DFT results

formula & symmetry & theory & result \\
\hline
Ba₂RhAu₃In₄ & P-4m2 & DFT (r2SCAN) & n(Ba 5p) per atom summed over filled states 6.0; centroid of the occupied Ba 5p PDOS (E_F = 0) -13.69 eV; n(Rh 4d) per atom summed over filled states 8.6; centroid of the occupied Rh 4d PDOS (E_F = 0) -1.68 eV; n(Au 5d) per atom summed over filled states 9.6; centroid of the occupied Au 5d PDOS (E_F = 0) -4.77 eV \\
VWAs₄ & Cm & DFT (r2SCAN) & n(As 4p) per atom summed over filled states 3.4; centroid of the occupied As 4p PDOS (E_F = 0) -4.22 eV \\
RbYSiO4 & P21/m & DFT (r2SCAN) & n(O 2p) per atom summed over filled states 5.1; DOS-weighted average of E − E_VBM over occupied O 2p states -1.91 eV \\
ScMgRu₄Ga₂ & P4/mmm & DFT (r2SCAN) & n(Sc 3d) per atom summed over filled states 1.8; centroid of the occupied Sc 3d PDOS (E_F = 0) -2.07 eV; n(Ru 4d) per atom summed over filled states 7.5; centroid of the occupied Ru 4d PDOS (E_F = 0) -1.82 eV; n(Ga 4s) per atom summed over filled states 1.1; centroid of the occupied Ga 4s PDOS (E_F = 0) -7.00 eV \\
LaAuOS & P2₁ & DFT (r2SCAN) & n(La 5d) per atom summed over filled states 1.3; DOS-weighted average of E − E_VBM over occupied La 5d states -3.25 eV; n(La 4f) per atom summed over filled states 0.2; DOS-weighted average of E − E_VBM over occupied La 4f states -2.51 eV; n(Au 5d) per atom summed over filled states 9.5; DOS-weighted average of E − E_VBM over occupied Au 5d states -2.88 eV \\
magnesium diselenite & Pbcn & DFT (r2SCAN) & n(Se 4p) per atom summed over filled states 2.0; DOS-weighted average of E − E_VBM over occupied Se 4p states -5.12 eV; n(O 2p) per atom summed over filled states 4.9; DOS-weighted average of E − E_VBM over occupied O 2p states -3.03 eV \\
Ta₆PtSn & Pm-3 & DFT (r2SCAN) & n(Ta 5d) per atom summed over filled states 4.1; centroid of the occupied Ta 5d PDOS (E_F = 0) -2.32 eV; n(Pt 5d) per atom summed over filled states 8.7; centroid of the occupied Pt 5d PDOS (E_F = 0) -4.41 eV; n(Sn 5s) per atom summed over filled states 1.2; centroid of the occupied Sn 5s PDOS (E_F = 0) -9.04 eV \\
Na₅Bi(P₂O₇)₂ & P-1 & DFT (r2SCAN) & n(O 2p) per atom summed over filled states 5.1; DOS-weighted average of E − E_VBM over occupied O 2p states -2.59 eV \\
half-Heusler HfRuSb & - & DFT (r2SCAN) & n(Hf 5d) per atom summed over filled states 2.8; centroid of the occupied Hf 5d PDOS (E_F = 0) -2.02 eV; n(Ru 4d) per atom summed over filled states 7.6; centroid of the occupied Ru 4d PDOS (E_F = 0) -1.95 eV; n(Sb 5s) per atom summed over filled states 1.5; centroid of the occupied Sb 5s PDOS (E_F = 0) -9.88 eV \\
Ca₂Mo₃O₈ & P6₃mc & r²SCAN+U & n(Mo 4d) per atom summed over filled states 3.7; DOS-weighted average of E − E_VBM over occupied Mo 4d states -3.77 eV; n(O 2p) per atom summed over filled states 5.0; DOS-weighted average of E − E_VBM over occupied O 2p states -3.76 eV \\
Ca₂In₈Ga & P4/mmm & DFT (r2SCAN) & n(In 5s) per atom summed over filled states 1.3; centroid of the occupied In 5s PDOS (E_F = 0) -4.98 eV; n(In 5p) per atom summed over filled states 2.0; centroid of the occupied In 5p PDOS (E_F = 0) -2.95 eV; n(Ga 4s) per atom summed over filled states 1.1; centroid of the occupied Ga 4s PDOS (E_F = 0) -6.48 eV \\
Ba₄Pd₂Bi₅ & P2/m & r²SCAN+rVV10 & n(Ba 5p) per atom summed over filled states 6.0; centroid of the occupied Ba 5p PDOS (E_F = 0) -13.88 eV; n(Pd 4d) per atom summed over filled states 9.6; centroid of the occupied Pd 4d PDOS (E_F = 0) -2.58 eV; n(Bi 6s) per atom summed over filled states 1.8; centroid of the occupied Bi 6s PDOS (E_F = 0) -10.63 eV \\
ZrIrPdZn & I-4m2 & DFT (r2SCAN) & n(Zn 3d) per atom summed over filled states 10; centroid of the occupied Zn 3d PDOS (E_F = 0) -7.40 eV \\
Ba₂FePtO₆ & Fm-3m & r²SCAN+U & n(O 2p) per atom summed over filled states 5.1; centroid of the occupied O 2p PDOS (E_F = 0) -2.70 eV \\
Ba2AlSnS5 & Cmc21 & r²SCAN+rVV10 & n(Ba 5p) per atom summed over filled states 6.0; centroid of the occupied Ba 5p PDOS (E_F = 0) -12.95 eV; n(Al 3p) per atom summed over filled states 1.6; n(Sn 5s) per atom summed over filled states 1.5; centroid of the occupied Sn 5s PDOS (E_F = 0) -6.53 eV; n(Sn 5p) per atom summed over filled states 1.8 \\
CsHICl & Pm & r²SCAN+rVV10 & n(Cs 5p) per atom summed over filled states 6.0; DOS-weighted average of E − E_VBM over occupied Cs 5p states -7.21 eV; n(H 1s) per atom summed over filled states 0.6; DOS-weighted average of E − E_VBM over occupied H 1s states -5.91 eV; n(I 5p) per atom summed over filled states 5.6; DOS-weighted average of E − E_VBM over occupied I 5p states -0.46 eV \\